## Ba2ZnTeO6 [Fm-3m, No. 225]
r2SCAN results
electronic part of the relative permittivity at the r²SCAN level: 4.28

## Na2AlF5 (sodium aluminum fluoride) [Cmcm, No. 63]
r2SCAN results
calculated band-gap energy: 7.34 eV

## Cs2SiSe3 [C2/m, No. 12]
r2SCAN+rVV10 results
bulk modulus K: 16 GPa

## L12 yttrium trialuminide(211) surface
r2SCAN results
electron work function: 3.79 eV

## Ba8Bi4H2O [I4/mmm]
r2SCAN with the gap of HSE06, with independent particles results
thin-film extinction coefficient (k) at λ = 193 nm: 1.58
Re(ñ) of the film at 193 nm: 1.20

## Ag2In3 [P-3m1]
G₀W₀@r2SCAN results
inelastic lifetime τ of 2 eV electrons in the G0W0 approximation: 13.4 fs
G0W0 electron inelastic mean free path at 2 eV: 16.7 nm
G0W0 electron inelastic mean free path at 5 eV: 3.5 nm
inelastic lifetime τ of 2 eV holes in the G0W0 approximation: 10.2 fs
hot-hole inelastic mean free path λh at 2 eV from one-shot GW: 10.9 nm

## ordered Cd0.8Zn0.2Se [R3m, No. 160]
Boltzmann transport with scattering in proportion to the density of states (r2SCAN's bands fitted to HSE06's, with spin-orbit coupling) results
S (p-type, 10²¹ cm⁻³, 600 K, 1/τ ∝ DOS): 37 μV/K

## Sb4O5Cl2 [P21/c, No. 14]
r2SCAN+rVV10 results
shear modulus: 18 GPa
Young's modulus (Y): 48 GPa

## wurtzite zinc sulphide
HSEsol results
ε_inf: 5.21
wavenumber of the lowest optical phonon at the Γ point: 72 cm-1
ω_max(Γ) with LO–TO splitting: 354 cm-1
lab value: ZnS (phase not stated): electronic permittivity = 5.13

## Tl2CuAsO4 [P21, No. 4]
r2SCAN results
cell volume per atom: 17.3 Å³/atom

## Ca2Mn3O8 (calcium manganese oxide) [C2/m, No. 12]
r2SCAN results
ΔHf: -2.52 eV per atom

## LiCu2Si [Fm-3m]
isotropic Eliashberg theory in r2SCAN results
superconducting critical temperature Tc from the isotropic Eliashberg equations: 0.0 K

## tetragonal copper(II) chromite [I41/amd, No. 141], start: r²SCAN+U
G₀W₀@r2SCAN+U results
r²SCAN+U-based G₀W₀ fundamental band gap: 1.51 eV
smallest same-spin direct gap from G0W0 on top of r²SCAN+U: 1.57 eV
CBM exchange splitting (G0W0, r²SCAN+U starting point): 1.68 eV
energy separation between the spin-up and spin-down VBMs in one-shot GW starting from r2SCAN+U: 1.42 eV

## intermetallic La5IrIn2(100) surface [Pbam, No. 55]
r2SCAN+rVV10 results
surface energy per unit area: 0.90 J m⁻²

## intermetallic Sc2Bi [P4/nmm, No. 129]
r2SCAN+rVV10 results
cell volume per atom: 24.3 Å³/atom

## CaAc2Ge2 (calcium actinium germanide) [P4/mbm, No. 127]
r2SCAN+rVV10, with independent particles results
thin-film extinction coefficient (k) at λ = 193 nm: 1.93
Re(ñ) of the film at 193 nm: 1.09